Simulation summary

When CH₃C(O)₂CHC(CH₃)O on the (211) surface of rhodium is calculated with rev-vdW-DF2 (remark: this method missed its lab check), the formation energy w.r.t. CH₄(g) + H₂O(g) + H₂(g) is 4.52 eV.
When the reaction [C4H7O]* + Ru(chd)(CO)3 → [C4H7O]Ru(chd)(CO)2* + CO (Ru(chd)(CO)3 = tricarbonyl(1,3-cyclohexadiene)ruthenium) at a full inhibitor layer of butanal (bound by butanal → C4H7O* + ½ H2; 3.8 per nm²) on bare Ru(0001) (1.57 nm² cell, gas at 10 Pa) is calculated with transition-state theory on rev-vdW-DF2//r2SCAN+rVV10 (remark: not checked against measurements; an unconfirmed saddle; with estimated vibrations), the log10 of the first-order rate constant for reaction of the adsorbed species, in s⁻¹, at 250 °C is -14.0.
We ran r2SCAN+rVV10 on Fe ad-cluster of 5 atoms on W(110) (unreacted with the surface) (remark: this method missed its lab check) and found that its energy of the heaped or upright form less the flat-lying form is 1.31 eV.
We ran PBEsol ΔSCF on r2SCAN+rVV10 geometries on a Si atom (in Cl2HSi; bonded to H and 2 Cl, and to O of the surface) of the adsorbed product of the step O-H* + SiHCl3 → O-SiHCl2* + HCl on α-cristobalite SiO2(101) with 4.9 single silanols per nm² (coverage 0.61 per nm²) (remark: not checked against measurements; the product may have lower forms) and found that its Si 2p3/2 CLS (ref. Si bonded to H and 3 Cl in SiHCl₃ gas) is -0.26 eV.
When wurtzite Al₀.₇₅Sc₀.₂₅N doped with 16.7% La on the cation sites (stress-free, one quasi-random Al28Sc12La8N48 cell, lowest unconstrained path found for polarization reversal in 48 formula units) is calculated with HSE06 on r2SCAN+rVV10 geometries, the theoretical band-gap energy (at the transition state) is 3.15 eV.
We ran r2SCAN + Boltzmann transport with a constant relaxation time on A15 V₃As (r2SCAN structure) (remark: this method missed its lab check on Hall coefficients for a constant mean free path) and found that its ordinary low-field Hall coefficient RH at 295 K (negative for electrons) is 5.90 ×10⁻¹⁰ m³/C.
When an H atom (of a hydroxyl; nearest O at 0.974 and 1.94 Å; its O has In at 2.10 Å (which has 6 O), In at 2.23 Å (4 O)) at interstitial H (charge -1; as a hydroxyl; nearest metals In at 2.6 Å, In at 2.7 Å, In at 2.9 Å, Ga at 3.1 Å and In at 3.3 Å) in low-density a-InGaZnO₄ (ρ = 5.53 g/cm³) is calculated with LAK on r2SCAN geometries (remark: such values missed their lab check, which had only other elements; a learned potential made the glass; metals trap two of the electrons, and in HSE06 such forms are almost never as stable as charge +1), the ²H NMR quadrupolar coupling parameter C_Q is 0.268 MHz and the electric field gradient asymmetry parameter is 0.04.
When In on Al's site in wurtzite AlN (P63mc) (neutral, 1e20 defects/cm³, averaged over directions) is calculated with PBEsol (partly with r2SCAN force constants) + T-matrix and Boltzmann transport (remark: the same calculation in r2SCAN missed its lab check), the κ_lat at room temperature with the defects modeled as pure mass disorder is 132 W m-1 K-1 and the LTC at room temperature with the defect modelled solely by changes in interatomic force constants is 233 W m-1 K-1.
When HNEtMe adsorbed on hydroxylated monoclinic HfO2(-111), with 2.3 terminal OH and 2.3 bridging OH per nm² (coverage 0.76 per nm², intact) is calculated with rev-vdW-DF2//r2SCAN+rVV10 (remark: not checked against measurements), the binding energy to the surface (negative if bound) is -1.33 eV.
We ran RPBE on Si dangling bond back-bonded to two N and one O near the Si₂N₂O/Si(001) interface (3.4 Å into the amorphous Si2N2O from interface 2, total charge 0, reaction: Si-H + H′2 → Si-H′ + HH′) (remark: one path at one site in one model; not checked against measurements) and found that its Ea,fwd is 2.28 eV, its activation energy of the reverse reaction is 2.28 eV and its reaction energy (negative = exothermic) is 0.00 eV.
We ran PBE0-D3(BJ)/SMD//B3LYP-D4 on aqueous Zr-O scission with HF as the etching species (ZrF₃-OZr(OH)₃ cluster for ZrO₂) (3 further explicit waters, etchant at 1 mol/L, an alternative to the lowest path found, a path on which the metal first binds the new group) (remark: this method missed its lab check; the metal has fewer neighbors than in many solids, so may react far more easily than its film; the metal may hold too few waters; ωB97M-V's barriers on metals are below measured ones; forms with a further bridge, which can be much lower, were left out) and found that its Gibbs free energy barrier at 25 °C (largest rise from the reactants or any preceding minimum) is 50.6 kJ/mol.
When a freestanding (010)-oriented monoclinic ZrO₂ (P21/c) thin film with a thickness of 6 cation layers (with 2 HCl taken up on each face per 27 Å² cell) is calculated with r2SCAN+rVV10 (remark: not checked against measurements), the surface stress σs parallel to the 5.13 Å side of the cell (+ tensile, − compressive) is -3.03 N/m, the diagonal component of the surface stress tensor perpendicular to the 5.13 Å lattice vector (tension taken as positive) is -2.38 N/m and the absolute value of the shear surface stress τxy with x parallel to the 5.13 Å lattice vector is 0.50 N/m.
We ran PBEsol ΔSCF on r2SCAN+rVV10 geometries on a C atom (bonded to H, N and C, and to 2 Mo of the surface) of intact adsorbed pyridine on Mo(110) (clean surface) (coverage 0.89 per nm²) (remark: its lab check passed, but had no case like this) and found that its C 1s BE (vs. EF, one-point calibration to experiment) is 285.24 eV.
We ran r²SCAN on an O atom (bonded to 1 In and 2 Ga; 2.82 Å from the defect) at an O vacancy holding one H (charge +1; as H on metal; the missing O was bonded to 2 In and 1 Ga; nearest metals In at 1.8 Å, In at 2.0 Å, Ga at 2.8 Å, In at 3.6 Å and Ga at 3.7 Å) in a-InGaO (In:Ga = 1:1) (remark: such values missed their lab check; a learned potential made the glass; includes a lasting rearrangement of the glass) and found that its ¹⁷O quadrupole coupling C_Q (eQV_zz/h) is 6.02 MHz and its electric field gradient asymmetry parameter is 0.27.
We ran HSE on an O-vacancy defect with SH added, near the a-Al₂O₃/a-InGaZnO₄ heterointerface (0.6 Å into the amorphous Al2O3 from interface 1) (remark: one site in one model; shallow levels aren't counted; the passivant doesn't stay bonded at the defect; includes a wider rearrangement of the stack) and found that its stable charge state at the a-InGaZnO₄ VBM is 4 e and its q(EF = E_CBM), a-InGaZnO₄ is 1 e.
We ran HSE on a tungsten atom occupying a hafnium lattice site in HfZrO₄ (Pc) (net spin 0 μB at charge +2 and 1 μB at charge +1) (remark: such energies were too low in their lab check) and found that its classical (Franck-Condon) emission energy for radiative electron capture at charge +2 is 1.59 eV and its vertical optical transition energy for electron ionization at q = +1 is 3.52 eV.